DFT results

Formula  Symmetry  System  Theory  Debye temperature from elastic constants [K]
Ti3C  Pnma  -  r2SCAN  640.7
Ca3SeO6  R-3  -  r2SCAN  551.4
cadmium titanium oxide (CdTiO3)  Pnma  -  r2SCAN  591.2
CoRu2Sb  Fm-3m  -  PBEsol  381.5
La2AgAuIn4  Amm2  -  PBEsol  222.6
IrNi  I4_1/amd  -  HSE06  417.4
Cd2PtO4  Cmmm  -  r2SCAN  330.9
FeCoMn  Pnma  -  PBEsol  687.1
Sc4SnSe3  Cmmm  at the lattice parameters of Sc4GeSe3  r2SCAN  381.6
VNi  P4/mmm  -  PBEsol  502.0
LaPdGaSi  Cmcm  -  PBEsol  325.2
Ni2Cu2Sn3  Amm2  -  PBEsol  268.3
Ga6AlPSb6  Imm2  -  PET-OMAD-S (machine-learned potential)  252.6
TaCoPtAl5  Pmm2  at the lattice parameters of TaCoNiAl5  PBEsol  461.6
MgVSe2  C2/m  -  PBEsol  357.1
MgScS2  R-3m  -  PBEsol  539.9
Pd2CuSn  P4/mmm  -  r2SCAN  291.8
Heusler FeCo2Ga  -  at 6 GPa  PBEsol  506.4
WMoCo2  P4/mmm  -  r2SCAN  457.3
CaCu2Al  R-3m  -  HSE06  344.9
PtAg3  Pm-3m  -  PET-OMAD-S (machine-learned potential)  238.3
Al4C2SSe  I-4  -  r2SCAN  624.5
Ba5Bi2OTe  P4/mmm  -  r2SCAN  177.0
Mg2TiPb  P4/mmm  at the lattice parameters of Mg2TiHg  r2SCAN  359.0
La2Ti2HfZrPt4  C222  at the lattice parameters of La2Sc2HfZrPt4  r2SCAN  218.5
Ga5AlP4As2  Cm  -  PET-OMat-S (machine-learned potential)  391.9
ZrTi5Ga2O2  Amm2  -  PBEsol  496.0
Nb11W  Cmmm  -  PBEsol  243.6
Ti2GaC  R3m  -  r2SCAN  628.1
Ti5NbNi6  Immm  -  PBEsol  357.7
TiSn4  Cmmm  -  r²SCAN+D3(BJ)  266.3
FeCu2Zn  P4/mmm  -  MACE-MPA-0 (machine-learned potential)  313.3